DFT results

| Formula | System | Functional | Remark | Result |
|---|---|---|---|---|
| amorphous ternary oxide containing indium and zinc in a mole ratio of 1 to 2 | O atom (bonded to 1 In and 3 Zn; 3.26 Å from the defect) at an O vacancy (charge +2; the missing O was bonded to 2 In and 2 Zn; nearest metals In at 2.4 Å, In at 2.4 Å, Zn at 2.5 Å, Zn at 2.5 Å and Zn at 2.8 Å) | LAK on r2SCAN geometries | such values missed their lab check; a learned potential made the glass; includes a lasting rearrangement of the glass | C_Q(¹⁷O) 2.75 MHz |
| (001)-oriented polar orthorhombic Hf0.5Zr0.5O2 (space group Pca2_1) between short-circuited titanium-terminated TiN(111) electrodes | 8 cation planes thick, ordered alloy, rock-salt TiN strained to fit the film, abrupt single-domain model, polarization counted from cubic fluorite, with Nb in place of all the outermost cations and 1/2 O added for each outermost cation at its top interface | LDA on r2SCAN+rVV10 geometries | not checked against measurements; such voltages were far off in lab checks, mostly with the wrong sign | built-in bias Vbi (TE minus BE electron barrier, D = 0) 0.84 V |